We ran r²SCAN+rVV10 on Ba2TeBr2 [P-3m1] and found that its in-plane (ab) hole effective mass is 1.8 m0 and its hole effective mass along [001] is 14 m0.
When TaS<sub>2</sub> [P6<sub>3</sub>/mmc] is calculated with r²SCAN+rVV10, the number of electrons in occupied 5d states per Ta atom is 3.8, the number of electrons in occupied 3p states per S atom is 4.4 and the centre of gravity of the occupied S 3p states with respect to the Fermi energy is -3.36 eV.
We ran r²SCAN+U on Ni<sub>4</sub>(PO<sub>4</sub>)<sub>3</sub> [I-42d] and found that its resistivity × MFP, worst axis is 110 ×10⁻¹⁶ Ω m² and its degree of spin polarization of the current is 100 %.
We ran r2SCAN on Ca<sub>2</sub>MnCu<sub>3</sub>As<sub>4</sub> [P-4m2] and found that its plasma frequency is 4.52 eV, its root-mean-square Fermi velocity is 10.5 ×10⁵ m/s, its ρ<sub>0</sub> × λ is 27.8 ×10⁻¹⁶ Ω m², its smallest intraband plasma frequency is 0.33 eV, its largest intraband plasma frequency is 5.53 eV and its ρ × λ (best axis) is 18.6 ×10⁻¹⁶ Ω m².
We ran r²SCAN+rVV10 on BaAg<sub>5</sub>Se<sub>4</sub> [Immm] and found that its ε″ (interband, 3 eV) is 4.3 and its ε″ (interband, 5 eV) is 7.3.
We ran r²SCAN+U on Rb<sub>3</sub>U<sub>2</sub>O<sub>7</sub> [Cmcm] and found that its first-neighbor distance r(U–O) is 1.94 Å and its first-neighbor distance r(Rb–O) is 2.86 Å.
We ran HSE06 on C<sub>14</sub>H<sub>13</sub>AgClN<sub>5</sub>O<sub>4</sub> [P2<sub>1</sub>/m] and found that its theoretical minimum direct band gap is 2.85 eV and its theoretical band gap in the presence of spin-orbit coupling is 2.82 eV.
When Ba<sub>2</sub>MnN<sub>3</sub> [Cmce] is calculated with r2SCAN, the average spin moment per Mn atom including induced moments is 1.66 μ_B.
We ran r²SCAN+U on BaLaFeTiO6 [F-43m] and found that its number of electrons in occupied 3d states per Fe atom is 5.6, its occupied Fe 3d band center relative to the valence band maximum is -5.53 eV, its number of electrons in occupied 3d states per Ti atom is 1.9, its occupied Ti 3d band center relative to the valence band maximum is -3.27 eV, its number of electrons in occupied 2p states per O atom is 5.1 and its occupied O 2p band center relative to the valence band maximum is -2.27 eV.
We ran r2SCAN on Ca<sub>5</sub>Ag<sub>2</sub>Sb [I4/mcm] and found that its E<sub>f</sub> is -0.54 eV atom⁻¹.
We ran r2SCAN on Pd<sub>4</sub>Cu<sub>4</sub>Au<sub>3</sub> [Immm] and found that its real permittivity ε′ at 633 nm is -9.0 and its ε<sub>2</sub> at 633 nm is 15.
When Sb2Se [P-3m1] is calculated with r²SCAN+rVV10 (remark: metallic, and in good metals electrons carry most of the heat), the bulk modulus divided by modulus of rigidity is 1.63, the P-wave velocity V<sub>P</sub> is 3.29 km/s, the shear sound velocity is 1.91 km/s, the mean sound velocity v<sub>m</sub> is 2.12 km/s, the Debye characteristic temperature is 205 K and the lower limit of lattice thermal conductivity is 0.42 W/m-K.
When Ca<sub>2</sub>InBiN [P4/mmm] is calculated with r2SCAN, the VLT (10 nm film) is 21 %, the spectral width of the hyperbolic regime is 0.44 eV and the absorptive part ε<sub>2</sub> of the interband dielectric function averaged from 800 to 2500 nm is 7.1.
When MgNiP<sub>2</sub>O<sub>7</sub> [P2<sub>1</sub>/c] is calculated with r²SCAN+U, the second-order elastic constant C<sub>46</sub> is -21.6 GPa.
We ran r2SCAN on YCu2In3 [P6/mmm] and found that its ε″ (interband, 3 eV) is 16 and its ε″ (interband, 5 eV) is 5.8.
When Mg<sub>4</sub>NiIn [C2/c] is calculated with r2SCAN, the N_3d(E<sub>F</sub>) of Ni in states/(eV·Ni atom) is 0.38, the N_5s(E<sub>F</sub>) of In in states/(eV·In atom) is 0.070 and the N_5p(E<sub>F</sub>) of In in states/(eV·In atom) is 0.69.